DFT results

According to transition-state theory on r2SCAN+rVV10, (ethylcyclopentadienyl)(pyrrolyl)ruthenium adsorbed on a full inhibitor layer of aniline (bound by aniline → C6H6N* + ½ H2; 4.5 per nm²) on clean (100)-oriented TiN surface (cell footprint 1.78 nm²) (remark: not checked against measurements; its electronic state is in doubt; with estimated vibrations) has a log10 of the rate constant of molecular desorption in s⁻¹ (150 °C) of 11.9.

At the transition-state theory on rev-vdW-DF2//r2SCAN+rVV10 level, the reaction Ru(tmm)(CO)3 → C7H5O3Ru* + H* (by C-H scission; Ru(tmm)(CO)3 = tricarbonyl(trimethylenemethane)ruthenium) on clean (100)-oriented TiC surface (1.21 nm² slab cell, gas phase at 10 Pa) (remark: this method missed its lab check on sticking probabilities; a lower, reacted state exists; with estimated vibrations) shows a log10 of the rate constant of the reaction from the adsorbed state in s⁻¹ (250 °C) of -2.0.